compound; system; functional; remark; result
H_i in a-In-Zn-O (In:Zn = 1:2); sample #6 (156 atoms), Fermi level at the CBM, relative to ½H2; DD-PBE0; "a learned potential made the glass; not checked against measurements"; "formation energy at the most stable site in charge state +1 -0.88 eV; E_form at the most stable site (q = -1, hydride only for q = -1) 0.40 eV"
interstitial H in amorphous In-Ga-Zn oxide (In:Ga:Zn = 2:3:1); 174-atom sample no. 2, Fermi level at the conduction band minimum, against ½H2; r²SCAN; "a learned potential made the glass; not checked against measurements; includes a lasting rearrangement of the glass"; formation energy of a hydroxyl with two nearby trapped electrons at the most stable site in charge state -1 0.14 eV
interstitial H in amorphous In-Ga oxide (In:Ga = 1:1); 180-atom sample no. 2, Fermi level at the conduction band minimum, against ½H2; DD-PBE0; "a learned potential made the glass; not checked against measurements; includes a lasting rearrangement of the glass"; formation energy of a hydroxyl with two nearby trapped electrons at the most stable site in charge state -1 0.25 eV
H interstitial defect in amorphous InGaZnO4, cooling rate = 3 K/ps; sample #3 (168 atoms), Fermi level at the CBM, relative to ½H2; DD-PBE0; "a learned potential made the glass; not checked against measurements"; "formation energy at the most stable site in charge state +1 -0.44 eV; E_form at the most stable site (q = -1, hydride only for q = -1) 0.53 eV; formation energy of a hydroxyl with two nearby trapped electrons at the most stable site in charge state -1 -0.17 eV"